compound  space group  system  theory  remark  electron effective mass m* [mₑ]
Ca2HfTiO6  I4/m  -  PBEsol  doubtful  1.04
AgNa2AsS4  Pmn21  -  mBJ  doubtful: the result may have an error that comes from the set-up or the analysis  1.07
C16H11IO  P1  at a pressure of 2 GPa  rVV10  -  2.39
In3GaTe2S2  F222  -  r2SCAN  doubtful: the gap is so narrow that the bands may be inverted  0.66
PbAl2HfO6  Amm2  -  vdW-DF-cx  -  0.73
Cu1 Lu3 Se7 Si1  P63  -  PBEsol  -  0.35
ZrTi3O8  Pm  -2.4% uniaxial strain along [010]  r2SCAN+rVV10  -  4.66
C2 N2 S2 Se1  Pnma  -  rVV10  -  0.75
Br3 Ge1  R-3  fixed GeI3 cell  mTASK  -  4.51
Hf1 O2  Pmn21  sheared by +2.25% between the [100] and [010] axes  LDA  -  1.06
C27H22N2O  P-1  -  HSE06+D3(BJ)  -  2.53
Sr2Te3  P-1  -  r2SCAN+D3(BJ)  -  0.20